Calculated properties

r²SCAN+U+V predicts that tetragonal CrF4 (chromium tetrafluoride) (I4_1md, no. 109) (element: Cr) has a mean r2SCAN linear-response U of 5.44 eV and an average metal–ligand intersite Hubbard V from linear response (r2SCAN) of 0.93 eV.
r²SCAN+rVV10 gives monoclinic RbKPb2S3 (Cc, no. 9) a bulk modulus B of 14 GPa.
DFT (r2SCAN) predicts that tetragonal Mo4NiP (P4/mcc, no. 124) has a formation energy per atom of -0.2 eV/atom.
RPBE against the same mixture predicts that hexagonal Dy3TiBi5 (P6_3/mcm, no. 193) (compare: mixture) has a RPBE energy relative to the mixture of competing phases of 41 meV/atom.
DFT (r2SCAN) gives alpha-Sr2CrO4 (I4/mmm, no. 139) a calculated density of 5.38 g/cm^3, an energy above the convex hull of competing phases of -12 meV/atom, an atomization energy per atom of 5.44 eV/atom and a density of states at the Fermi level of 0.23 per eV per atom.
DFT (r2SCAN) gives CuZnGaSe3 (Cc) a formation energy per atom of -0.7 eV/atom.
r²SCAN+rVV10 gives tetragonal TlPbXeF3 (P4/nmm, no. 129) a calculated density of 6.46 g/cm^3, an energy above the convex hull of competing phases of 25 meV/atom and an atomization energy per atom of 3.28 eV/atom.
r²SCAN+rVV10 gives monoclinic NaAs4O6Br (C2/m, no. 12) a formation energy per atom of -1.4 eV/atom.